Formula & Space group & Case & Theory & Remark & Highest phonon wavenumber at q = 0 (without LO–TO splitting) [cm⁻¹] \\
\hline
Al$_3$Zn & #139 & - & r2SCAN meta-GGA & without LO-TO splitting & 314 \\
AuInSb$_2$ & #115 & on the lattice of InGaSb2 & DFT (PBEsol) & without LO-TO splitting & 167 \\
ordered Mg$_{0.5}$Zn$_{0.5}$S$_{0.75}$Te$_{0.25}$ & #156 & - & PET-OMAD-S (machine-learned potential) & without LO-TO splitting & 386 \\
C$_2$CsS$_6$Sc & #148 & - & r2SCAN meta-GGA & without LO-TO splitting & 896 \\
SrMg2InZn & I4mm & - & DFT (PBEsol) & without LO-TO splitting & 234 \\
Co$_2$InPdSb & #156 & - & r2SCAN meta-GGA & without LO-TO splitting & 285 \\
KPtO6I & P312 & +0.75% biaxial strain in the (11-20) plane & r2SCAN meta-GGA & without LO-TO splitting & 666 \\
Cu$_5$Pd$_3$ & #65 & +2.4% uniaxial strain along [001], other dimensions held & DFT (PBEsol) & without LO-TO splitting & 239 \\
PtRhRuV & #47 & - & PET-OMAD-S (machine-learned potential) & without LO-TO splitting & 226 \\
BeZn2STe2 & P63mc & - & PET-OMat-S+D3(BJ) (machine-learned potential) & without LO-TO splitting & 584 \\
CaNiSe$_2$ & #63 & - & DFT (PBEsol) & without LO-TO splitting & 321 \\
Mg$_2$RaS$_2$Te & #71 & - & r2SCAN meta-GGA & without LO-TO splitting & 311 \\
Ge$_2$TaV$_2$Zr & #99 & - & HSE06 hybrid DFT & without LO-TO splitting & 347 \\
Cd$_2$In$_2$S$_8$Zn$_3$ & #22 & -1.2% biaxial strain in the (001) plane & r2SCAN meta-GGA & without LO-TO splitting & 337 \\
Ba2AuN & R-3m & - & r2SCAN meta-GGA & without LO-TO splitting & 337 \\
Ti6O & P-31m & +1.2% uniaxial strain along [0001] & GFN1-xTB (tight binding) & without LO-TO splitting & 311 \\